First-principles data

| Compound | Symmetry | Theory | Result |
|---|---|---|---|
| Li3VO4 (lithium vanadium oxide) | #121 | GAM | minimum optical phonon frequency ω_min at the Γ point (imaginary modes negative) 237.7 cm⁻¹; ε∞ (isotropic average) 3.122; directionally averaged long-wavelength refractive index 1.767; birefringence n∥ − n⊥ relative to the optic axis -0.001 |
| PbB2ZrS3O3 | P1 | r2SCAN | static k value 17.3 |